Computed values

Task: estimate the r2SCAN result for Al3 B2 P3 Sb2 (R3m, #160) (remark: doubtful: the result may have an error that comes from the set-up or the analysis).
Answer: average distance from the Sb site to its first coordination shell 2.387 Å

Task: estimate the r2SCAN result for Sb3 Sr1 (C2/m, #12).
Answer: average distance from the Sb site to its first coordination shell 2.830 Å

Task: estimate the PBEsol result for Ga2AlB3N2Sb4 (Cm).
Answer: average distance from the Sb site to its first coordination shell 2.434 Å

Task: estimate the r2SCAN result for AlB3Sb3As (Pm).
Answer: average distance from the Sb site to its first coordination shell 2.338 Å